First-principles data

YPt2Sn (P63/mmc), (10-12) surface by r2SCAN -> work function 3.87 eV